First-principles data

| formula | case | functional | remark | log10 of the reaction probability per collision from the gas (300 °C, if the layer doesn't block it) |
|---|---|---|---|---|
| (CH3)3CNH2* → CH3C(CH2)(CH3)NH2* + H* on Mo(110) precovered with 10.7 CO/nm² | supercell area of 1.12 nm² | harmonic transition-state theory on optB88-vdW//rev-vdW-DF2 | the same calculation in rev-vdW-DF2 missed its lab check on clean surfaces' barriers; any barrier to entering the layer is left out; may be too fast, as any rise to the separated fragments isn't counted | -10.0 |